Calculated properties

Compound; Symmetry; Method; g(EF) [per eV per atom]
MnFe3; Pm-3n; r2SCAN meta-GGA; 0.35